DFT results

Within RPBE//r2SCAN+rVV10, the etch step *GaCl + *N + HF(g) + HF(g) → *GaCl-F + *N-H + HF(g) (HF splitting its H-F bond over GaCl and N, with a second HF as the proton's relay) on GaN(0001), with three Cl for every four top Ga atoms (N site with initial N–Ga bond lengths of 1.93, 1.94, 1.95 and 1.98 Å, cell area 1.05 nm²) (remark: not checked against measurements; other bonds change too; the polar slab has an unscreened field; the product isn't quite the equation's) is found to have a reaction energy at infinite separation of both reactants and products of 1.51 eV and a ΔE_rxn (separated reactants → adsorbed products, before desorption) of 1.89 eV. Within r2SCAN+rVV10//rev-vdW-DF2, the fragmentation of adsorbed CH3N(CH3)CH2CN(CH2)CH3 into CH3N(CH2)CCH2 and N(CH3)2 adspecies on Si-terminated NiSi2(111) (remark: not checked against measurements) is found to have a reaction energy with each species adsorbed separately of -0.50 eV. Within rev-vdW-DF2, the reaction Si3H8* → SiH3SiH2SiH2* + H* on Si-terminated Mo3Si(110) (remark: not checked against measurements; an adsorbate has partly split) is found to have a reaction energy with each species adsorbed separately of -0.06 eV. Within optB88-vdW//rev-vdW-DF2, the reaction CHCHC(O)CHCHC* + O* → CCHCHC(O)CHC* + OH* on Mo(110) (remark: not checked against measurements) is found to have a reaction energy with each species adsorbed separately of 0.90 eV. the reaction CH3C(CH3)(O)NC(CH3)N* → CH3C(CH3)NC(CH3)N* + O* on Cu(111) was studied in r2SCAN+rVV10//rev-vdW-DF2 (remark: not checked against measurements), where its reaction energy with each species adsorbed separately equals 0.31 eV. Within rev-vdW-DF2, the reaction SiClI3* → SiClI2* + I* on Si-terminated TaSi2(10-12) (remark: not checked against measurements; the surface itself rearranges) is found to have a reaction energy with each species adsorbed separately of -1.68 eV. the reaction Al(CH3)2ClI* → Al(CH3)2I* + Cl* on Al-terminated θ-CuAl2(001) was studied in optB88-vdW//rev-vdW-DF2 (remark: this method puts whole depositions too far uphill), where its reaction energy with each species adsorbed separately equals 0.01 eV. The reaction O-[C3H7Cl2Si]* + HfCp(NMe2)3 → O-Hf(C5H5)(NMe2)2* + [C3H7Cl2Si]NMe2* (HfCp(NMe2)3 = (cyclopentadienyl)tris(dimethylamido)hafnium) at a full inhibitor layer of trichloro(propyl)silane (bound by Si(nPr)Cl3 + H* → SiC3H7Cl2* + HCl; 2.5 per nm²), less one molecule per cell, on amorphous HfO2 surface with an OH density of 6.7 nm⁻² (1.19 nm² periodic slab model) was studied in optB88-vdW//r2SCAN+rVV10 (remark: not checked against measurements; one patch of a glass that a learned potential made; other bonds change too), where its ΔE, separated reactants → adsorbed products equals -1.11 eV. Within r2SCAN+rVV10//rev-vdW-DF2, CH3CH_ads → CH3C_ads + H_ads on aluminum-terminated RuAl(100) (remark: not checked against measurements) is found to have a reaction energy with each species adsorbed separately of 0.84 eV. Within r2SCAN+rVV10//rev-vdW-DF2, SiI2OC(CH3)(CHC(CH3)(O))* → acac* + SiI2* on the Si-terminated (011) surface of MnP-type RhSi (b < a < c) (acac: acetylacetonate) (remark: not checked against measurements) is found to have a reaction energy with each species adsorbed separately of 0.52 eV. the reaction W(Cp)* + H* → W* + CpH* on W(110) was studied in optB88-vdW//rev-vdW-DF2 (remark: this method puts whole depositions too far uphill), where its reaction energy with each species adsorbed separately equals 0.67 eV. The reaction toluidine → C7H8N* + H* (by N-H scission, opening one of the surface's Si-N bonds; toluidine = p-toluidine) on NH2/NH-terminated amorphous Si3N4 (4.3 NH2/nm², 4.3 NH/nm²) (1.16 nm² periodic slab model) was studied in ωB97M-V//r2SCAN+rVV10 (remark: not checked against measurements; its edge-sharing tetrahedra may be unusually reactive; one patch of a glass that a learned potential made; the slab has a lower form), where its ΔE, separated reactants → adsorbed products equals -1.29 eV. Ir(c-CCHCHCHCH)* → Ir* + c-CCHCHCHCH* on Ir(211) was studied in rev-vdW-DF2 (remark: this method puts whole depositions too far uphill), where its reaction energy with each species adsorbed separately equals 0.27 eV. Within rev-vdW-DF2 on r2SCAN+rVV10 geometries, the reaction Si-O + HF → Si-F + H-O of one molecule with one Si-O bond in organosilicate glass (SiCOH) with CH3/Si = 1/3 (Si30C10O55H30 model) (single typical site: bond length 1.61 Å, Si under attack with 4 O neighbors, departing O with 2 Si neighbors and a bond angle of 132°) (remark: the same calculation in r2SCAN+rVV10 missed its lab check on reaction energies; the glass is a bond-switching model) is found to have a reaction energy ΔE referenced to the isolated molecule and the bare glass, negative if favorable of 0.21 eV. Within optB88-vdW//rev-vdW-DF2, the reaction Br2* → 2 Br* on Si-terminated tetragonal MoSi2(112) (remark: not checked against measurements) is found to have a reaction energy with each species adsorbed separately of -2.59 eV. Within RPBE//rev-vdW-DF2, decomposition of surface-bound SiCl3N(CH3)2 to N(CH3)2* and SiCl3* on Ru/Si-terminated CsCl-type RuSi (110) (remark: not checked against measurements) is found to have a reaction energy with each species adsorbed separately of -0.39 eV. Within optB88-vdW//rev-vdW-DF2, CH3C(CH)NCCHN* → CH3C(CH)NC* + HCN* on Co/Si-terminated CoSi(100) (remark: not checked against measurements) is found to have a reaction energy with each species adsorbed separately of 0.19 eV. Within rev-vdW-DF2, the reaction Ru(EtCp)(dmpd)* → Ru(dmpd)* + (EtCp)* on Ru(0001) (dmpd: 2,4-dimethylpentadienyl) (remark: this method puts whole depositions too far uphill; an adsorbed state has a lower form, perhaps behind a barrier) is found to have a reaction energy with each species adsorbed separately of -2.48 eV. the surface reaction SiCH3* → CH3* + Si* on the Si-terminated NbSi2(10-12) surface was studied in rev-vdW-DF2 (remark: not checked against measurements), where its reaction energy with each species adsorbed separately equals 0.23 eV. the step in which adsorbed CH2NC and adsorbed O react to give adsorbed CHNC and adsorbed OH on Co(0001) was studied in RPBE//rev-vdW-DF2 (remark: not checked against measurements), where its reaction energy with each species adsorbed separately equals 0.57 eV. Within optB88-vdW//r2SCAN+rVV10, the reaction MoCl5 → MoCl4* + Cl* on bare TiN(100) (1.16 nm² cell) (remark: not checked against measurements) is found to have a ΔE, separated reactants → adsorbed products of -6.19 eV. Within HSE06-D3(BJ)//r2SCAN+rVV10, the reaction HfCp2Me2 → Hf(C5H5)2Me* + Me* (HfCp2Me2 = bis(cyclopentadienyl)dimethylhafnium) on amorphous TiO2 with 4.1 OH per nm² (1.46 nm² cell) (remark: not checked against measurements; one patch of a glass that a learned potential made) is found to have a ΔE, separated reactants → adsorbed products of -1.76 eV. the reaction RhO(chd)* → Rh(chd)* + O* on Rh(111) (chd: 1,3-cyclohexadiene) was studied in rev-vdW-DF2 (remark: this method puts whole depositions too far uphill), where its reaction energy with each species adsorbed separately equals -0.15 eV. Within r2SCAN+rVV10//rev-vdW-DF2, the formation of surface-bound cyclopentadiene and H* from cyclo[CH2CH2CHCHCH]* on CoAl(110) terminated by both aluminum and cobalt (remark: not checked against measurements; the slab's lower magnetic state isn't used) is found to have a reaction energy with each species adsorbed separately of -0.93 eV. the reaction TiCpCl3* + AlCl2* → TiCpCl2* + AlCl3* on Al-terminated γ-TiAl(110) was studied in optB88-vdW//rev-vdW-DF2 (remark: this method puts whole depositions too far uphill), where its reaction energy with each species adsorbed separately equals -0.93 eV. Within rev-vdW-DF2//r2SCAN+rVV10, the etch step Br2(g) → Br (held as an anion, near the surface but with no covalent bond to it) + Br (on 3 Mo) (Br2 breaking its Br-Br bond) on monolayer MoS2, with one top S in 16 missing (1.40 nm² cell) (remark: not checked against measurements) is found to have an energy of reaction (infinitely separated reactants to product) of -2.12 eV. The reaction Ru(acac)3 → Ru(acac)2* + acac* (Ru(acac)3 = tris(acetylacetonato)ruthenium) on amorphous Ta2O5 surface with an OH density of 4.7 nm⁻² (1.27 nm² periodic slab model) was studied in r2SCAN+rVV10 (remark: not checked against measurements; one patch of a glass that a learned potential made; other bonds change too; the slab has a lower form), where its adsorbed-product state energy with respect to the isolated reactants (with annealing of the surface) equals 0.08 eV. The etch step (*Ge)SiF3 + F(g) → *Ge• + SiF4(g) (F• breaking the last Si-Ge back bond, from the Si side; once the site has reacted with 2 F2) on Si0.5Ge0.5(100)-(2×1) with one F per dimer atom (initial bond lengths at one Si site: Si–F 1.56, 1.59, 1.59 Å, Si–Ge 2.36 Å, cell area 1.22 nm²) was studied in r2SCAN+rVV10 (remark: not checked against measurements; one random arrangement of the alloy), where its reaction energy at infinite separation of both reactants and products equals -4.28 eV. the formation of Al(N(CH3)2)* and Cl* from Al(N(CH3)2)Cl* on the IrAl(110) surface terminated by aluminum and iridium was studied in rev-vdW-DF2 (remark: this method puts whole depositions too far uphill), where its reaction energy with each species adsorbed separately equals 0.69 eV. Within RPBE//r2SCAN+rVV10, the etch step (*O)2Si(CH3)2 + HF(g) → (*O)2SiF(CH3) + CH4(g) (HF replacing CH3) on amorphous SiO2 with 4.1 × 10¹⁴ Si-CH3 groups/cm² (at the Si atom initially bonded to two O (1.64, 1.65 Å) and two C (1.84, 1.85 Å), 1.84 Å bond cleaved, 1.45 nm² surface cell) (remark: not checked against measurements; may include the release of crowding strain; one patch of a glass that a learned potential made; one site of one small amorphous model) is found to have an energy of reaction for infinitely separated reactants and products of -2.57 eV, a ΔE (separated reactants → adsorbed products) of -2.50 eV and a desorption energy of the gas-phase product of -0.07 eV. CH3CHC(ads) → CH2CHC(ads) + H(ads) on Si-terminated IrSi(011) (axes b < a < c) was studied in r2SCAN+rVV10//rev-vdW-DF2 (remark: not checked against measurements), where its reaction energy with each species adsorbed separately equals -0.14 eV. Within RPBE//rev-vdW-DF2, the reaction SiH* → H* + Si* on Si-terminated HfSi(210) (axes b < c < a) (remark: not checked against measurements) is found to have a reaction energy with each species adsorbed separately of -0.07 eV.